Simulation summary

With HISS, we obtain for the O-site N dopant in low-density a-InGaZnO<sub>4</sub> (5.53 g/cc) (where the host O had one 1.96 Å bond to Zn and two bonds to In of 2.05 and 2.07 Å) (remark: a learned potential made the glass; not checked against measurements, and a related check on crystals missed; one site in one model; includes a lasting rearrangement of the glass) a (+/−) defect level below the bottom of the conduction band of 1.47 eV and a (+/−) defect level above the top of the valence band of 1.82 eV.